Crystal; Symmetry; System; Method; Remark; Result
rutile SnO2; P42/mnm; Al on Sn's site next to Sb on Sn's site, charge 0, atom: Al with 6 O at 1.93 to 2.02 Å, part of the defect; PBEsol ΔSCF on r²SCAN geometries; such values missed their lab check, which had only other elements; Al 2p BE shift referenced to the aluminum-on-tin defect with charge -1 0.53 eV
CuNb4Si; P4/mcc; -; DFT-r2SCAN; -; "unit-cell edge length a 6.210 angstrom; unit-cell parameter c 5.028 angstrom"
single gas-phase pair of neutral Be and Pt atoms; -; lowest electronic state found, head-on collision, by centre-of-mass energy; scalar-relativistic LDA; not checked against measurements; "minimum internuclear distance at a collision energy of 300 eV 0.586 angstrom; minimum internuclear distance at a collision energy of 1000 eV 0.3932 angstrom; minimum internuclear distance at a collision energy of 3000 eV 0.2521 angstrom"
clean TiN(100); -; "reaction RuCp2 → C10H9Ru* + H* (by C-H scission, with the H going to the surface's N; RuCp2 = bis(cyclopentadienyl)ruthenium) at a full inhibitor layer of pyridine (bound by pyridine → C5H4N* + ½ H2; 4.5 per nm²), 1.78 nm² cell, gas at 10 Pa"; transition-state theory on r²SCAN+rVV10; "not checked against measurements; from a constrained structure, not a true saddle; the final products' energy is unknown; with estimated vibrations"; "log10 of the net rate per site in s⁻¹ at 150 °C, for this reaction in the absence of competing ones -39.1; log10 of the net rate per site in s⁻¹ at 250 °C, for this reaction in the absence of competing ones -31.6; log10 of the net rate per site in s⁻¹ at 350 °C, for this reaction in the absence of competing ones -26.4"
Si(001)-(2×1):H surface with SB steps of the rebonded type, bare only at the reaction site; -; reaction SiH3CH3(g) → SiH2CH3* + H* (dissociative adsorption) at two neighbouring rebonded atoms at a step's foot (bare Si and bare Si), 4.73 nm² cell; transition-state theory on rev-vdW-DF2//r²SCAN+rVV10; "r2SCAN+rVV10 missed its lab check on barriers; the saddle may be that of another motion"; "log₁₀ of the rate of crossing the barrier from the gas, per free site, in s⁻¹, at p = 1 Torr and T = 600 °C 4.3; log₁₀ of the rate of crossing the barrier from the gas, per free site, in s⁻¹, at p = 1 Torr and T = 800 °C 4.0; log₁₀ of the rate of crossing the barrier from the gas, per free site, in s⁻¹, at p = 1 Torr and T = 1000 °C 3.8; log10(k/s⁻¹) from the adsorbed state at 400 °C 11.6; log10(k/s⁻¹) from the adsorbed state at 600 °C 11.8; log10(k/s⁻¹) from the adsorbed state at 800 °C 11.8"
reaction AlH(N(CH3)3)* → AlH* + N(CH3)3* on Al-terminated θ-CuAl2(001); -; -; rev-vdW-DF2; this method missed its lab check; intrinsic activation energy of the surface step, from the adsorbed reactant 0.54 eV
hafnium zirconate (HfZrO4); P-1; N-on-O substitution (N_O), an ordered alloy, on the 2i site with 1 Hf + 2 Zr + 1 O neighbours at a mean 2.20 Å; DD-RSH-CAM; -; "minimum N–O interatomic distance in charge state +5 1.22 angstrom; off-center displacement of N (charge state +5) 2.14 angstrom; minimum N–O interatomic distance in charge state +4 1.33 angstrom; off-center displacement of N (charge state +4) 2.11 angstrom; minimum N–O interatomic distance in charge state +2 1.38 angstrom; off-center displacement of N (charge state +2) 0.95 angstrom"
amorphous In-Ga-Zn oxide (In:Ga:Zn = 1:2:1); -; "Ga atom (bonded to 5 O; to 6 O without the defect; 2.11 Å from the defect) at an O vacancy (charge +2; the missing O was bonded to 1 In and 2 Ga; nearest metals Ga at 2.1 Å, In at 2.4 Å, Ga at 2.5 Å, Ga at 3.2 Å and Ga at 3.4 Å)"; DFT-r2SCAN; "such values missed their lab check; a learned potential made the glass"; "⁷¹Ga NMR quadrupolar coupling parameter C_Q -22.5 MHz; electric field gradient asymmetry parameter 0.07"
Si dangling bond with two Ge back bonds and one Si back bond near the interface between a HfO2/SiO2 stack and Si0.75Ge0.25(001) strained to the Si lattice constant; -; 0.6 Å into the Si0.75Ge0.25 from interface 4, the lower (001) face of Si0.75Ge0.25 against SiO2, total charge 0, reaction: Si• + HCl → Si-Cl + H; LC-ωPBE; "one path at one site in one model; a route with other bond changes is lower; the released atom ends up bonded, not free; not checked against measurements"; ΔE_TS vs. DB⁰ + HCl(g) 2.31 eV
monoclinic hafnium(IV) oxide; -; Mn-on-Hf substitution (Mn_Hf), charge -2, spin 5/2, about C1 symmetry, nucleus: Hf with 7 O at 1.96 to 2.28 Å, 3.83 Å from the atom with the most spin; r²SCAN on HSE06 geometries; -; Voronoi spin population of the atom 0.011 electrons
bare Mo(110) substrate; -; ordered monolayer of the phosphonic acid C6H7O3P (R-PO(OH)2 → RPO3H* + ½ H2, R = phenyl), 4.09 molecules per nm², 2 per cell; rev-vdW-DF2; "this kind of calculation missed its lab check; such changes were mostly too negative"; Φ_coated − Φ_uncoated -2.67 eV
the bcc Mo(110) / 7.1 N atoms per nm² / bcc W(110) junction; -; listed from the bottom up, strained by up to 0.3%, close-packed rows parallel; RPBE; "the same calculation in r2SCAN missed its lab check; an idealized interface"; minimum work of separation 3.39 J/m^2
SiH3/Ge(100)-p(2×2), clean surface with buckled dimers; -; coverage 0.78 per nm², intact; r²SCAN+rVV10; -; "length of the shortest adsorbate-to-surface Si-Ge bond 2.38 angstrom; largest Δd(Si-H) on adsorption 0.005 angstrom"
the reaction CNH2* → CNH* + H* on Si-terminated hexagonal MoSi2(10-11); -; -; optB88-vdW//rev-vdW-DF2; "the same calculation in rev-vdW-DF2 missed its lab check; the barrier may be too low, as DFT didn't follow the whole path"; intrinsic activation energy of the surface step, from the adsorbed reactant 1.15 eV
alpha-aluminum(III) oxide; R-3c; Na-on-Al substitution (Na_Al), charge -2; DFT-r2SCAN; such values missed their lab check; "initial-state O 1s core-level binding-energy shift relative to the perfect crystal, averaged over 3 atoms 2.0 Å from the defect center -1.97 eV; initial-state O 1s core-level binding-energy shift relative to the perfect crystal, averaged over 3 atoms 2.2 Å from the defect center -1.70 eV; initial-state O 1s core-level binding-energy shift relative to the perfect crystal, averaged over 2 atoms 3.2 Å from the defect center -0.75 eV; initial-state O 1s core-level binding energy shift relative to the pristine crystal for an atom 4.2 Å from the defect center -0.99 eV"
gas-phase reaction POF3 → PF3 + O; -; -; ωB97M-V//PBE0-D3(BJ); not checked against measurements; enthalpy change for the reaction at 298 K 531.1 kJ/mol
N on O's site in a stack of orthorhombic Hf0.5Zr0.5O2 between W(001) electrodes with 6.0 more O per nm²; -; in the electrode's outer plane at interface 1, at a site bonded to 1 W + 2 Zr, 7.5×10¹³ per cm²; DFT-HSE06; "one site in one model; the defect moves or rebonds away from this site; includes another atom's leaving its site; includes a wider rearrangement of the stack; not checked against measurements"; formation energy at the metal gate Fermi level, chemical potentials from N2 and O2 molecules 2.03 eV
P42/nmc-phase Hf0.5Zr0.5O2 whose cation sites are 6.25% Lu and whose O sites are 1.56% vacant, the vacancies compensating the dopant; -; clamped to the polar phase's (111) plane at 0% biaxial strain, in its own lowest orientation, one quasi-random Hf15Zr15Lu2O63 cell; DFT-r2SCAN; not checked against measurements; calculated VBM–CBM gap (counting any defect levels) 4.57 eV
AlZr2; I4/mcm; r2SCAN structure; HSE06 + Boltzmann transport with a constant mean free path; the same calculation in r2SCAN missed its lab check; "apparent carrier density 1/(e·abs(⟨R_H⟩)) at 295 K 7.27 ×10²² cm⁻³; μ_H/λ at 295 K (mean free path λ in nm) 0.616 cm²/(V s)"
a Si vacancy near the interface of pseudomorphic Si0.75Ge0.25 on Si(001); -; 3.4 Å into the Si0.75Ge0.25 from interface 1, at a site bonded to 4 Si; DFT-r2SCAN; "one site in one model; a nearby site is lower; a lower state of another sort isn't counted; the same calculation in HSE06 missed its lab check"; trap energy E_T − E_V for the 0/-2 transition, with respect to the Si0.75Ge0.25 valence band 0.17 eV
polar orthorhombic (Pca21) ZrO2 with Y on 6.25% of the cation sites and Ta on 6.25% of the cation sites; -; (001) film at +2% biaxial strain, one quasi-random Zr28Y2Ta2O64 cell; r²SCAN+rVV10; -; "theoretical density 6.106 g/cc; effective polar-mode frequency 278 cm-1"
aqueous equilibrium [Sn(H2O)5]²⁺ + C2H4O7P2⁴⁻ ⇌ [Sn(C2H4O7P2)(H2O)2]²⁻ + 3 H2O; -; ligand, in any protonation state: 1-hydroxyethane-1,1-diphosphonate; PBE0-D3(BJ)/SMD//B3LYP-D4 with 12 explicit outer waters; "the same calculation in ωB97M-V/SMD missed its lab check; the method's mean absolute error on like measurements is 2.2 log units"; common logarithm of the equilibrium binding constant at 25 °C 21.0
indium monoantimonide (InSb); F-43m; In-site Si at the (111) ISF, charge +1, relative to its site in the bulk on the polar fault's lower-energy side; r²SCAN (VASP); "not checked against measurements; the reference site may not be converged; uncertain by about 0.005 eV from the potential step across the fault"; "segregation energy in a hexagonally stacked layer 0.5 Å from the fault centre towards the cation face 0.010 eV; site energy E_site in hexagonal (ABA) stacking at a distance of 3.3 Å from the central plane of the fault in the anion-face direction 0.030 eV; relative energy of the site with local cubic stacking 4.3 Å from the fault midplane on the cation-face side 0.000 eV; site energy at 7.1 Å from the fault center toward the anion face (cubic stacking) 0.017 eV"
H_O (one H on an O site) in amorphous In-Ga-Zn oxide with In:Ga:Zn = 2:1:1; -; mean over sites, Fermi level at the conduction band minimum, against ½O2 and ½H2; HISS; "a learned potential made the glass; not checked against measurements"; formation energy at charge +1 3.72 eV
adsorbate-free Ir(111); -; "F atom (bonded to S; F-S 1.67 Å; one of 2 alike) of intact adsorbed SF4, coverage 0.98 per nm²"; PBEsol ΔSCF on r²SCAN+rVV10 geometries; "its lab check passed, but had no case like this; at best metastable, as a reacted form is lower"; binding energy of the F 1s photoemission line (zero at the Fermi level, calibrated using one measured line) 684.69 eV
Hf0.5Zr0.5O2:Ce (Pca2₁, Ce on 6.25% of cation sites); -; (111) film at +1% biaxial strain, one quasi-random Hf15Zr15Ce2O64 cell, single domain, axis 1 the long one and 3 along the polarization as counted from fluorite; r²SCAN+rVV10; -; "frozen-ion piezoelectric constant e33 0.64 C m⁻²; piezoelectric tensor component e33, internal-displacement contribution -2.11 C m⁻²; clamped-ion elastic constant C33 420 GPa"
gaseous SiF2(OtBu)⁻; -; singlet, anion of: (tert-butoxo)difluorosilicon; ωB97X-D3(BJ); -; "Hirshfeld atomic charge of Si -0.03 e; Hirshfeld atomic charge of each F -0.30 e; q_Hirshfeld(OtBu) -0.39 e"
AlMe2Cl adsorbed on bare Ru(0001); -; coverage 0.99 per nm², intact; vdW-DF2; "the same calculation in r2SCAN+rVV10 missed its lab check; counts from the monomer, though the vapour can be largely dimers; at best metastable, as a reacted form is lower in r2SCAN+rVV10"; adsorption energy E_ads (negative = exothermic) -1.01 eV
[Ca(C2H4O7P2)(H2O)4]²⁻ anion in water; -; "distorted pentagonal bipyramidal, singlet, ligand bound by 3 phosphoryl O, protonated at alcohol O; ligand, in any protonation state: 1-hydroxyethane-1,1-diphosphonate"; ωB97M-V/SMD//B3LYP-D4 with no outer waters; -; "IAO-derived charge on the calcium atom 1.75 e; intrinsic atomic orbital charge on the 1-hydroxyethane-1,1-diphosphonate ligand -3.68 e; mean IAO charge of the aqua ligands -0.02 e; q_IAO(most positive H) 0.428 e"
SiO2 film on the Si(001) substrate in model 2; -; "Si atom (bonded to 3 Si at 2.35 to 2.39 Å; 0.0 Å from the defect's centre; 0.9 Å into the Si from the interface) at a Si dangling bond (backed by three Si, a centre of the Pb family) (charge -1; 0.9 Å into the Si from the interface) in a stack"; DFT-HSE06; one small model of the interface; IAO partial charge on Si in the ground state -0.37 e
reaction (Cp)* → cyclo[CCHCHCHCH]* + H* on Al-terminated γ-TiAl(110); -; -; harmonic transition-state theory on RPBE//rev-vdW-DF2; -; "log10(k_f/s⁻¹) at 200 °C 1.1; log10(k_f/s⁻¹) at 300 °C 3.1; log10(k_f/s⁻¹) at 400 °C 4.5; log10 k_b (s⁻¹ per site, unit coverages) at 300 °C 7.1"
the product complex of the gas-phase ligand exchange Pt(CH3)2(cod) + AlH3 → PtH(CH3)(cod) + AlH2(CH3); -; "singlet; cod: 1,5-cyclooctadiene"; PW6B95-D3(BJ)//ωB97X-D3(BJ); not checked against measurements; ΔH_298 with respect to the isolated reactants -142.2 kJ/mol